{"formula": "amorphous HfO₂ with 6.7×10¹⁴ OH/cm²", "case": "inhibitor layer of benzenethiol (bound by PhSH + OH* → C6H5S* + H2O), 1.19 nm² supercell", "xc": "HSE06-D3(BJ)//r2SCAN+rVV10", "remark": "r2SCAN+rVV10 missed its lab check on layers' densities and losses; one patch of a glass that a learned potential made; the full layer is unfavourable at 200 °C and 100 Pa", "saturation coverage, until sites run out or further molecules gain over 0.7 eV less than the first [molecules per nm²]": 4.2}
{"formula": "amorphous InGaZnO4 (cooled at 270 K/ps)", "case": "Zn atom (bonded to 5 O at 1.95 to 2.29 Å), defect-free, quenched sample 3", "xc": "r2SCAN meta-GGA", "remark": "such values missed their lab check; a learned potential made the glass; the sign means little, as η is near 1", "C_Q(⁶⁷Zn) [MHz]": 21.5, "EFG asymmetry parameter η": 0.99}
{"formula": "aqueous conversion of [Hf(H2O)8]⁴⁺ (square antiprismatic, singlet) to [Hf(H2O)9]⁴⁺ (tricapped trigonal prismatic, singlet)", "case": "atom balance closed with H2O(liq)", "xc": "PBE0-D3(BJ)/SMD//B3LYP-D4 with no outer waters", "remark": "not checked against measurements", "standard Gibbs energy change at 25 °C [kJ/mol]": 31.4}
{"formula": "α-cristobalite SiO₂(101) surface with 2.4 OSi(CH3)3 and 2.4 OH groups per nm²", "case": "surface Si atom (bonded to O and 2 C, and to F of the adsorbate; 1.3 Å below the adsorbate-free surface's top heavy atom) beside reacted NF3 (split into CH3F2N (with CH3 from the slab, with no bond to the surface) and F (on Si)), coverage = 0.61/nm2", "xc": "PBEsol ΔSCF on r2SCAN+rVV10 geometries", "remark": "its lab check passed, but had no case like this; one of several forms of this termination; other products may be lower", "Si 2p3/2 BE (vs. E_vac of the adsorbate-free surface, one-point calibration to experiment) [eV]": 106.62, "Si 2p3/2 binding energy shift relative to the substrate peak [eV]": -0.96}
{"formula": "gaseous PbF4", "case": "name: lead tetrafluoride", "xc": "r2SCAN-D4//ωB97X-D3(BJ)", "remark": "not checked against measurements", "first vertical ionization energy [eV]": 13.76, "IE_ad [eV]": 13.12, "vertical electron affinity EA_v [eV]": 3.20, "adiabatic electron affinity EA_ad [eV]": 4.11, "vertical electron detachment energy of the anion [eV]": 4.64}
{"formula": "gaseous WO2(OiPr)2", "case": "name: diisopropoxodioxotungsten", "xc": "ωB97X-D3(BJ)", "zero-point vibrational energy [eV]": 5.574}
{"formula": "Ru(0001), with a quarter layer of O in hcp hollows (2×2)", "case": "F atom (in CF; bonded to C) of reacted CF2 (split into CF (on Ru) and F (on Ru)), coverage 0.99 per nm²", "xc": "RPBE ΔSCF on r2SCAN+rVV10 geometries", "remark": "not checked against measurements; other products may be lower", "ΔE_B(F 1s) relative to C-bonded F in CF₂ gas with the surface's pre-adsorption work function added [eV]": -4.52}
{"formula": "CoAl", "sg": "Pm-3m", "case": "free-standing 1 nm thick (110) film, 5 atomic layers, 300 K, current along [001]", "xc": "DFT (PBEsol)", "remark": "not checked against measurements", "G_ball/W [G₀/nm]": 10.4, "ballistic conductance per unit cross-sectional area [×10¹⁵ S/m²]": 0.807, "bulk-normalized ballistic conductance per area": 1.66, "conductivity ratio σ/σ_bulk assuming equal, constant relaxation times": 1.28}
{"formula": "bare Ir(111)", "case": "ordered monolayer of the thiol C12H26S (R-SH → RS* + ½ H2, R = dodecyl), 5.24 molecules per nm², 1 per cell", "xc": "r2SCAN+rVV10 on rev-vdW-DF2 geometries", "remark": "not checked against measurements; a thicker slab probably binds a little more strongly", "reaction energy per molecule relative to the uncoated surface and gas-phase molecules (negative = favorable) [eV]": -2.63}
{"formula": "B/P co-doped amorphous silica (3 B and 2 P per 14 Si, Si₂₈B₆P₄O₇₅ supercell)", "case": "reaction B-O + HF → B-F + H-O of one molecule with one B-O bond, one typical scissile bond of 1.35 Å, first coordination shell of the attacked B: 3 O, of the leaving O: 1 B and 1 Si subtending 142°", "xc": "r2SCAN+rVV10", "remark": "this method missed its lab check on reaction energies; the glass is a bond-switching model", "G(products) − G(reactants) at 25 °C with each gas at 1 bar [eV]": 0.07, "G(products) − G(reactants) at 400 °C with each gas at 1 bar [eV]": 0.61, "G(products) − G(reactants) at 900 °C with each gas at 1 bar [eV]": 1.29}
{"formula": "pair of neutral Mn and Ni atoms in vacuum", "case": "head-on approach along the lowest potential curve found, at the stated c.m. energy", "xc": "scalar-relativistic ωB97M-V", "remark": "not checked against measurements", "distance of closest approach r_0 at E = 1000 eV [Å]": 0.519, "distance of closest approach r_0 at E = 3000 eV [Å]": 0.3648}
{"formula": "aluminum oxide Al₂O₃", "case": "Al knock-on, corundum lattice, primary knock-on atom with 6 bonds to O, 190-atom simulation cell at 0 K, initial velocity along [1 -0.81 -0.19 -0.49], 39° off the direction of a bond partner, impact parameter 0.7 Å for the Al atom 3.1 Å ahead", "xc": "r2SCAN molecular dynamics", "remark": "this method missed its lab check in oxides; from the kinematics of one head-on collision with a free atom", "E_min of Xe ions to transfer E_d (any surviving defect) [eV]": 95.1, "threshold electron energy for any lasting knock-on damage [keV]": 457}